{"compound": "zinc blende Al0.75Sc0.25N with C on 4.17% of the anion sites and O on 4.17% of the anion sites", "system": "fully relaxed, single Al36Sc12C2N44O2 SQS", "method": "HSE06 on r2SCAN+rVV10 geometries", "remark": "not checked against measurements", "VBO vs. wurtzite phase, anion-site alignment [eV]": -0.18, "CBM relative to wurtzite CBM (aligned at the anions) [eV]": -0.79}